Calculated properties

Sr3Pt3Ga8 (Immm, No. 71) by DFT (r2SCAN) → colour CIELAB (L*) 80, colour CIELAB (a*) 2, colour CIELAB (b*) 4, colour CIELAB (C*) 4